Simulation summary

cubic Mg3NiO4 (Pm-3m) by r2SCAN+U -> density 4.38 g/cm³, energy above competing phases -6 meV/atom
orthorhombic Li11Co6O18 (Fdd2) by r2SCAN+U -> formation energy -1.59 eV/atom